Simulation summary

Crystal  Symmetry  Case  Theory  Theoretical band gap E$_g$ [eV]
B5N2P2As  Imm2  -  r2SCANh  1.66
tetragonal Pd6 Y1 Zn1  P4/mmm, No. 123  -  hybrid DFT (HSE06)  0.00
rhombohedral rubidium niobate (RbNbO$_3$)  R3m, No. 160  fixed KNbO$_3$ cell  mTASK  3.31
trigonal C8 Hf3 Si5  P3m1, No. 156  -  HISS  1.73
SrRhAl6  P4/mmm  -  HSE12s  0.00
trigonal Hf2 Se6 Sn1  P-3m1, No. 164  under biaxial strain of +0.5% in the (0001) plane  MGGAC  1.23
tetragonal Ag1 Au1 Hf8 Ir2  I4/mmm, No. 139  -  mBEEF  0.00
trigonal S1 Se1 Te4 Zr3  P3m1, No. 156  under biaxial strain of -2% in the (0001) plane  hybrid DFT (HSE06)  0.00
SrCaCuAl  Cm  -  HSE12  0.00
tetragonal Si2 Sn1  I-4m2, No. 119  under biaxial strain of -2% in the (001) plane  hybrid DFT (HSE06)  0.77
trigonal Ga2 Mn1 Ni3  P-3m1, No. 164  +1.5% equibiaxial strain in (0001), other strain components zero  AM05  0.00
rhombohedral Be1 Hg3 S3 Te1  R3m, No. 160  -0.8% [1-100] uniaxial strain  DD-r2SCANH  1.27